DFT results

Formula; Space group; Case; Functional; Remark; Result
a-In–Ga–Zn–O with cation ratio In:Ga:Zn = 3:2:1; -; "In atom (neighbours O at 2.11, 2.16, 2.17, 2.18 and 2.21 Å; H at 2.00 Å; nearest metal Ga at 3.06 Å; 1.97 Å from the defect) at an O vacancy holding one H (charge 0; as H on metal; the missing O was bonded to 2 In and 1 Ga; nearest metals Ga at 1.9 Å, In at 2.0 Å, In at 2.3 Å, Ga at 3.3 Å and Zn at 3.4 Å)"; LAK on r²SCAN geometries; "a learned potential made the glass; it may ionize in a larger cell; this form is never the stable one in HSE06"; "integrated s spin density within the atom's PAW sphere 0.007 electrons; p contribution to the atom's net spin in its projector augmented-wave (PAW) sphere 0.012 electrons; local d spin magnetization in the PAW sphere 0.004 electrons"
As substituting for Si at the Σ9 (221)[1-10] symmetric tilt grain boundary in fluorite CoSi2; -; one segregated atom for every 1.27 nm² of boundary; DFT (r2SCAN); not checked against measurements; "change in ideal work of separation per segregant atom, Rice-Wang thermodynamic model, segregant at its most favourable site on either fracture surface (negative if embrittling) -1.13 eV; change in the Griffith work of interfacial separation due to the solute (most stable site on either fracture surface) -0.14 J/m2; energy to transfer the solute from a substitutional site in bulk CoSi2 to its most stable site on either fracture surface -1.42 eV"
platinum; Fm-3m; freestanding nanowire (growth direction [100], diameter 0.44 nm), periodic cell of 4 atoms, current parallel to the wire, at 300 K; DFT-PBEsol; not checked against measurements; "ballistic Landauer conductance 3.97 G₀; Sharvin conductance per unit cross section GSh/A 2.01 ×10¹⁵ S/m²; ballistic G/A as a fraction of the bulk value 0.918; σ/σ_bulk (same constant τ) 0.711; majority-spin fraction of the ballistic conductance 50 %"
MoSe2 (4 ML, layer sequence AbA BcB AbA BcB); -; stacking order: bottom → top, anions: uppercase; r²SCAN+rVV10; not checked against measurements; calculated bandgap 1.13 eV
oxygen vacancy in amorphous In–Ga–Zn–O (In:Ga:Zn = 2:3:1); -; S6 (174-atom structural model); DD-PBE0; "a learned potential made the glass; not checked against measurements"; (+2/0) charge transition level below the conduction band minimum, between the most stable site of each charge state 0.27 eV
AlI3 adsorbate on the aluminum-terminated (001) face of θ-CuAl2; -; -; detailed balance with unit sticking on r²SCAN+rVV10//rev-vdW-DF2; "the same calculation in rev-vdW-DF2 missed its lab check on binding energies; some starts fell apart, so it may be short-lived"; "log10 of the rate constant for desorption in s⁻¹ at 200 °C -4.9; log10 of the rate constant for desorption in s⁻¹ at 300 °C -1.1; log10 of the rate constant for desorption in s⁻¹ at 400 °C 1.5"
a-InGaZnO4 at a low density of 5.24 g/cm³; -; O atom (bonded to 2 Ga and 1 Zn at 1.80 to 1.95 Å), non-defective cell, melt-quench realization 3; DFT (r2SCAN); "such values missed their lab check; a learned potential made the glass"; "NQCC C_Q for ¹⁷O 5.10 MHz; η (EFG) 0.82"
aqueous cleavage of the Si-O bond of Si(CH3)3-OSi(OH)3 (a cluster model of a silylated oxide or low-k film) by H3PO4; -; explicit solvation by 3 extra waters, 1 molar etchant, direct channel, not via an adduct; ωB97M-V/C-PCM//B3LYP-D4; "this method missed its lab check; the change with temperature is unreliable"; "log10 of the Eyring rate constant per bond (s⁻¹) at 80 °C and 1 M etchant -4.8; log10 of the Eyring rate constant per bond (s⁻¹) at 160 °C and 1 M etchant -3.4"
gas-phase reaction Cu(hfac)(PH3) → Cu(hfac) + PH3; -; hfac: hexafluoroacetylacetonato; a collision-limit estimate on PBE0-D3(BJ); not checked against measurements; "log10(k∞,max/s⁻¹) at 200 °C -0.3; log10(k∞,max/s⁻¹) at 300 °C 2.7; log10(k∞,max/s⁻¹) at 400 °C 4.7"
beta-gallium oxide; -; zinc at the gallium position (Zn_{Ga}), Ga_tet site, -1 charge state; DFT (r2SCAN); -; distance of the zinc atom from its nominal lattice position 0.01 Å
freestanding (101)-oriented Hf0.5Zr0.5O2 thin film 8 cation layers thick, cut from the ferroelectric orthorhombic Pca2_1 phase; -; polar axis c, Hf and Zr in alternate planes, at -3% biaxial strain, bare, faces named by its polarization as cut; r²SCAN+rVV10; "not checked against measurements; the film left that phase as it relaxed, and what it became depends on the search"; "average Bader charge per cation in cation layer 1 from the P+ surface 2.60 e; average Bader charge per cation in cation layer 2 from the P+ surface 2.65 e; average Bader charge per cation in cation layer 3 from the P+ surface 2.67 e; average Bader charge per cation in cation layer 4 from the P+ surface 2.67 e; average Bader charge per cation in cation layer 5 from the P+ surface 2.67 e; average Bader charge per cation in cation layer 6 from the P+ surface 2.67 e"
O(2×1)/Mo(110) with threefold-hollow adsorption at θ_O = 0.5; -; "N atom (in H3N2; bonded to 2 H and N, and to Mo of the surface) of the adsorbed product of the step N2H4 → NHNH2* + H* (N2H4 dissociates at a bond to H), adsorption density 0.89 nm⁻²"; PBEsol ΔSCF on r²SCAN+rVV10 geometries; the product may have lower forms; BE(N 1s) relative to the Fermi edge with single-line experimental calibration 400.66 eV
amorphous In-Ga-O with In:Ga = 1:1; -; "In atom (neighbours O at 2.10, 2.15, 2.16, 2.17 and 2.23 Å; nearest metal In at 3.23 Å; 5.01 Å from the defect) at interstitial H (charge 0; as a hydroxyl; nearest metals Ga at 2.4 Å, Ga at 2.6 Å, In at 2.7 Å, In at 2.8 Å and Ga at 2.8 Å)"; HSE06 on r²SCAN geometries; "not checked against measurements; a learned potential made the glass; this method's Ga and In couplings were 30 to 70% too small in two measured radicals; the isotropic part lacks core polarization; this form is never the stable one in HSE06"; "¹¹⁵In Fermi contact hyperfine coupling 64.2 MHz; ¹¹⁵In A-tensor principal value (smallest by absolute value) 63.4 MHz; ¹¹⁵In hyperfine interaction along the principal axis of second-strongest coupling 63.9 MHz; principal ¹¹⁵In hyperfine coupling constant of greatest magnitude 65.4 MHz"
a-TiO2 (4.1 OH/nm²); -; reaction HfCp(OMe)3 → Hf(C5H5)(OMe)2* + OMe* (HfCp(OMe)3 = (cyclopentadienyl)trimethoxohafnium), 1.46 nm² supercell; HSE06-D3(BJ)//r²SCAN+rVV10; "r2SCAN+rVV10 missed its lab check on barriers; one patch of a glass that a learned potential made; the saddle may be that of another motion"; "reaction barrier from the adsorbed state 0.65 eV; transition-state energy relative to the separated reactants -1.60 eV"
cleavage of the SnF2–I bond in gas-phase SnF2I; -; -; CCSD(T)//ωB97X-D3(BJ); not checked against measurements; 0 K bond dissociation energy 0.44 eV
a-In–Ga–Zn–O with cation ratio In:Ga:Zn = 1:1:2; -; "Ga atom (with a share of the trapped electrons; neighbours O at 1.84, 1.89 and 1.98 Å; nearest metal Zn at 2.45 Å; 2.1 Å from the defect) at an O vacancy (charge 0; the missing O was bonded to 1 In, 1 Ga and 2 Zn; nearest metals Zn at 1.8 Å, Ga at 2.1 Å, In at 2.5 Å, Zn at 2.6 Å and Zn at 2.9 Å)"; LAK on r²SCAN geometries; "such values missed their lab check; a learned potential made the glass"; "⁷¹Ga NMR quadrupolar coupling parameter C_Q -23.2 MHz; η (EFG) 0.72"
bond-breaking step that turns adsorbed AlH2I into adsorbed AlHI plus hydrogen adatom on Al/Ir-terminated IrAl(110); -; -; optB88-vdW//rev-vdW-DF2; "the same calculation in rev-vdW-DF2 missed its lab check; a bond is so stretched that an adsorbate may be little more than its pieces"; activation energy (Ea) relative to the adsorbed reactant state 0.11 eV
aluminum-doped Hf0.5Zr0.5O2 in the polar Pca2_1 phase, Al on 6.25% of cation sites with compensating V_O on 1.56% of O sites; -; ε_biax = -2%, (001) film, one Hf15Zr15Al2O63 SQS, monodomain, axes: 1 long, 3 along P (P = 0 in fluorite); DFT (LDA); not checked against measurements; "piezoelectric coefficient e33 -0.59 C m⁻²; piezoelectric coefficient e31 -0.17 C m⁻²; piezoelectric coefficient e32 -1.35 C m⁻²; piezoelectric coefficient e15 0.09 C m⁻²; piezoelectric coefficient e24 1.09 C m⁻²"
CuAl; C2/m; randomly distributed substitutional Al on Cu sites, Cu-site fraction 6%, overall site fraction 3.0/100; r²SCAN on PBEsol geometries; -; DOS at EF 0.22 states/(eV atom)
zincblende aluminum phosphide; -; nitrogen at the phosphorus position (N_{P}), uncharged; PBEsol (partly with r²SCAN force constants) + T-matrix and Boltzmann transport; the same calculation in r2SCAN missed its lab check; "defect density required to reduce the lattice thermal conductivity by 10% at 300 K 2.5e+19 per cm³; defect density required to reduce the lattice thermal conductivity by 50% at 300 K 4.4e+20 per cm³"
gas-phase reaction SiCl(CH3)3 + Si(OH)(CH3)(OSiH3)2 → Si(CH3)(OSiH3)2(OSi(CH3)3) + HCl; -; "second reactant: a molecular model of a silanol beside a methyl; surface modeled: a low-k organosilicate"; PBE0-D3(BJ)//ωB97X-D3(BJ); not checked against measurements; ΔH‡(298 K) relative to separated reactants on the singlet surface 93.6 kJ/mol
gas-phase reaction GeHEt3 → GeHEt2 + Et; -; -; a collision-limit estimate on ωB97M(2)//PBE0-D3(BJ); not checked against measurements; "log10(k∞,max/s⁻¹) at 200 °C -15.2; log10(k∞,max/s⁻¹) at 300 °C -8.9; log10(k∞,max/s⁻¹) at 400 °C -4.5"
gas-phase dissociative ionization e⁻ + W(CO)4(SMe2) → W(CO)4⁺ + Me2S + 2 e⁻; -; -; ωB97M-V//ωB97X-D3(BJ); "not checked against measurements; far from the other functionals"; 0 K thermochemical limit for the reaction 9.51 eV
amorphous SiO2 with 4.1 OH per nm²; -; "band of the bend of OH bonded to Si (mixed with the Si-O stretch of OH bonded to Si; motion of the slab's own bonds; the 4th highest in wavenumber of 4 such; one mode per cell) at the reacting site before the step O-H* + SiMe3(NMe2) → O-SiMe2(NMe2)* + CH4, 1.5 nm² cell"; r²SCAN+rVV10; "such values missed their lab check in r2SCAN+rVV10; one small patch, and a learned potential made the glass; less sure, as it couples to atoms that were held"; harmonic normal-mode frequency 832 cm⁻¹